{"formula": "Y2C (yttrium hypocarbide)", "sg": "P-3m1, no. 164", "case": "O at infinite dilution", "xc": "r2SCAN meta-GGA", "solution energy of O on the C site [eV]": -6.52, "ΔH_sol(O on C site) at saturation [eV]": 0.11, "relaxation volume of O on the C site [Å^3]": -8.0}